Computed values

Formula; Case; Functional; Remark; Molecular adsorption energy (negative if bound) [eV]
bare Cu(111) surface; "tricarbonyl(2,3-dimethylbutadiene)ruthenium adsorbed on a full inhibitor layer of aniline (bound by aniline → C6H6N* + ½ H2; 5.4 per nm²), less one molecule per cell,, surface cell area 1.48 nm²"; rev-vdW-DF2//r2SCAN+rVV10; not checked against measurements; -0.44
bare Mo(110) surface; bis(ethylbenzene)molybdenum adsorbed, surface cell area 1.12 nm²; rev-vdW-DF2//r2SCAN+rVV10; "this method missed its lab check on desorption; a structure isn't fully relaxed; crowded by its periodic images; the adsorbed molecule has a nearly broken bond"; -3.51
AlN(0001) with 3/4 ML NH2 and 1/4 ML NH3 on the top-layer Al atoms; tricarbonyl(2,3-dimethylbutadiene)ruthenium adsorbed, surface cell area 1.00 nm²; ωB97M-V//r2SCAN+rVV10; "not checked against measurements; the polar slab has an unscreened field"; -0.71
amorphous HfO2 with 6.7 OH per nm²; "(cyclopentadienyl)tris(dimethylamido)hafnium adsorbed on a full inhibitor layer of iodoethane (bound by EtI → C2H5* + I*; 1.7 per nm²), 1.19 nm² cell"; optB88-vdW//r2SCAN+rVV10; "not checked against measurements; one patch of a glass that a learned potential made"; -1.28
amorphous SiO2 with 4.1 OH per nm²; "WF6 adsorbed on a full inhibitor layer of acetic acid (bound by AcOH + OH* → C2H3O2* + H2O; 3.4 per nm²), 1.45 nm² cell"; optB88-vdW//r2SCAN+rVV10; "not checked against measurements; one patch of a glass that a learned potential made; the slab has a lower form"; -0.51
amorphous Ta2O5 with 4.7 OH/nm²; "MoO2Cl2 adsorbed on a full inhibitor layer of butylphosphonic acid (bound by BuPO3H2 + OH* → PC4H10O3* + H2O; 4.7 per nm²), surface cell area 1.27 nm²"; r2SCAN+rVV10; "not checked against measurements; one patch of a glass that a learned potential made; the slab has a lower form"; -0.49
hydroxylated (0001) face of hexagonal wurtzite ZnO with OH in bridging positions at 5.6 groups per nm²; (dimethylamino)trimethylsilane adsorbed, surface cell area 1.08 nm²; rev-vdW-DF2//r2SCAN+rVV10; "not checked against measurements; includes a rearrangement of the surface; the polar slab has an unscreened field"; -0.62
clean TiN(100) surface; bis(tert-butylimido)bis(dimethylamido)molybdenum adsorbed, surface cell area 1.78 nm²; r2SCAN+rVV10; not checked against measurements; -4.38
bare W(110) surface; "HfCl4 adsorbed on a full inhibitor layer of benzotriazole (bound by benzotriazole → C6H5N3*; 2.0 per nm²), surface cell area 1.48 nm²"; rev-vdW-DF2//r2SCAN+rVV10; not checked against measurements; -1.16
amorphous WO3 with 4.1 OH per nm² (a model of tungsten's native oxide); "MoO2Cl2 adsorbed on a full inhibitor layer of butanethiol (bound by BuSH + OH* → C4H9S* + H2O; 4.1 per nm²), less one molecule per cell,, 1.46 nm² cell"; optB88-vdW//r2SCAN+rVV10; "not checked against measurements; includes a rearrangement of the surface; one patch of a glass that a learned potential made"; -1.01
β-Si3N4(0001) with 6.0 OH and 6.0 NH per nm²; "H2O adsorbed on a full inhibitor layer of bis(dimethylamino)dimethylsilane (bound by SiMe2(NMe2)2 + H* → SiC4H12N* + C2H7N; 2.0 per nm²), 1.50 nm² cell"; rev-vdW-DF2//r2SCAN+rVV10; "r2SCAN+rVV10 missed its lab check on layers' densities and losses; the slab has a lower form"; -0.37
hydroxylated m-ZrO2(-111) surface (4.5 bridging OH/nm²); ethanol adsorbed, surface cell area 1.33 nm²; rev-vdW-DF2//r2SCAN+rVV10; "not checked against measurements; includes a rearrangement of the surface"; -1.24
amorphous TiO2 with 4.1 OH per nm²; "bis(ethylcyclopentadienyl)ruthenium adsorbed on a full inhibitor layer of trimethoxy(propyl)silane (bound by Si(nPr)(OMe)3 + H* → SiC5H13O2* + CH4O; 2.0 per nm²), less one molecule per cell,, 1.46 nm² cell"; HSE06-D3(BJ)//r2SCAN+rVV10; "not checked against measurements; one patch of a glass that a learned potential made"; -1.10
Si(100)-(2×1) with two H per dimer, one on each dimer atom; bis(ethylbenzene)molybdenum adsorbed, surface cell area 1.18 nm²; optB88-vdW//r2SCAN+rVV10; "not checked against measurements; a structure isn't fully relaxed; an electron probably moves on adsorption; crowded by its periodic images"; -0.97
amorphous Al2O3 with 7.2 OH per nm²; "MoO2Cl2 adsorbed on a full inhibitor layer of (dimethylamino)trimethylsilane (bound by SiMe3(NMe2) + H* → SiC3H9* + C2H7N; 2.7 per nm²), less one molecule per cell,, 1.11 nm² cell"; r2SCAN+rVV10; "not checked against measurements; one patch of a glass that a learned potential made; the slab has a lower form"; -1.44
bare Ru(0001) surface; "bis(ethylcyclopentadienyl)ruthenium adsorbed on a full inhibitor layer of HCOOH (bound by HCOOH → CHO2* + ½ H2; 7.6 per nm²), surface cell area 1.57 nm²"; r2SCAN+rVV10; not checked against measurements; -0.92